Calculated properties

With PET-OMat-S (machine-learned potential), we obtain for ordered Hf0.5Zr1.5Au [#99] a V/N of 21 Å³/atom.